formula & space group & case & functional & height of occupied surface states above the valence-band maximum (VBM) [eV] & direction-averaged surface stress (tensile positive) [N/m] \\
\hline
monoclinic YAgC$_{2}$O$_{6}$(22$\bar{1}$) surface & C2/c & outermost layer O, subsurface O and 2 O & r2SCAN meta-GGA & 0.25 & 1.2 \\